With hybrid DFT (HSE06), we obtain for interstitial O near the interface of SiO2 on 4H-SiC(1-100) (5.5 Å into the 4H-SiC from interface 2, bonded to 1 C + 1 Si at charge 0, bonded to 4 Si at charge -2) (remark: one site in one model; one charge is only metastable; this method missed its lab check) a 0/-1 CTL referenced to the 4H-SiC VBM of 3.48 eV, a (0/-1) level below EC of 4H-SiC of -0.34 eV, a thermodynamic charge-state transition energy (0/-1) measured from the valence band top of amorphous SiO2 of 5.97 eV and an energy from the 0/-1 transition level up to the amorphous SiO2 CBM of 1.51 eV.